First-principles data

As measured, VC (Fm-3m) has a resistivity of 59 μΩ cm (NaCl type). At the phonons alone in r2SCAN, at 300 K level, cubic VC shows an electronic mean free path ℓ at T = 300 K from r²SCAN, with any spin–orbit coupling correction included of 1.9 nm and an electron-phonon resistivity ρ_e-ph at T = 300 K of 34.71 uOhm cm.
At the r2SCAN meta-GGA level, the (041) surface plane of scandium germanide ScGe2 [Cmcm, #63] shows a γ_surf of 1.17 J/m².
At the r2SCAN meta-GGA level, the Hf-Zr-Ir compound HfZr2Ir3 [Cmcm, #63] shows a crystal density of 14.38 g cm⁻³, a formation energy with respect to competing phases of 56 meV atom⁻¹, a cohesive energy (E_coh) of 7.48 eV per atom and a density of states at the Fermi level of 0.59 per eV per atom.
At the r2SCAN meta-GGA level, the strontium tin nitride Sr9Sn3N2 [P-3m1, #164] shows a shear modulus of 24 GPa and an elastic modulus (E) of 59 GPa.
According to r2SCAN meta-GGA, double perovskite InBa2SbO6 has a r2SCAN-calculated ε_inf of 4.24.
At the r2SCAN meta-GGA level, the strontium lanthanum tungsten oxide SrLa2WO7 [P21/c, #14] shows a lattice thermal conductivity along the most conductive direction at 300 K (BTE, r2SCAN) of 2.60 W m⁻¹ K⁻¹.
At the phonons at Γ and the response to a field (r2SCAN) level, the zirconium tin oxide ZrSnO4 [Cmmm, #65] shows a DC dielectric constant specified in the AMSET settings of 18.4 and an effective polar optical phonon energy ħω_po of 77 meV.
At the r2SCAN meta-GGA level, the (001) surface plane of molybdenum boride Mo5B3 [I4/mcm, #140] shows a γ_surf of 3.03 J/m².
At the r2SCAN+rVV10 level, W2O3I4(100) [C2/m, #12] shows a WF of 5.06 eV.
At the r2SCAN+rVV10 level, Sc3AuO [I4/mcm] shows a shear modulus of 74 GPa and an elastic modulus (E) of 186 GPa.
At the DFT (PBEsol) level, the palladium selenide Pd3Se2 [R32, #155] shows a lowest principal resistivity ρ_min at 300 K (phonon scattering only) of 22.17 uOhm cm, a ρ_max/ρ_min over crystal directions of 1.03, an electron-phonon resistivity at 77 K in the Ziman approximation of 3.70 uOhm cm, a temperature coefficient of the phonon-limited resistivity at 300 K of 0.359 % per K, a τ_Drude(300 K) of 18.8 fs and a ħω_p (PBEsol) of 3.40 eV.
At the r2SCAN+U level, the calcium tantalum molybdenum oxide Ca2TaMoO6 [P21/m, #11] (remark: without LO-TO splitting) shows a highest optical phonon frequency at Γ of 816 cm-1.
At the MPB, on r2SCAN with the gap of HSE06 level, the sodium lanthanum oxide Na3LaO3 [Pm-3m, #221] shows a shortest wavelength with anomalous dispersion in a waveguide of 990 nm.
According to r2SCAN+U+rVV10, CrO5P [P4/n, #85] (remark: without scattering by spins) has a κ_L along a at 300 K (BTE, r2SCAN+U) of 16.22 W m⁻¹ K⁻¹, a b-axis κ_L at 300 K from the phonon BTE with r2SCAN+U of 16.22 W m⁻¹ K⁻¹, a r²SCAN+U Boltzmann transport lattice thermal conductivity κ_lat along [001] at 300 K of 3.87 W m⁻¹ K⁻¹, a κ_l,avg (300 K, isotopically pure, BTE, r²SCAN+U) of 12.15 W m⁻¹ K⁻¹ and a lattice thermal conductivity κ_l along the highest-conductivity direction at 300 K, calculated using r²SCAN+U with a dispersion correction of 16.2 W m⁻¹ K⁻¹.
According to r2SCAN meta-GGA, FePt4 [I4/m] has a shear modulus of 76 GPa and an elastic modulus (E) of 208 GPa.
At the HSE06 hybrid DFT level, SnIn5Sb3Te [C2221, #20] shows a theoretical lowest direct bandgap of 0.36 eV.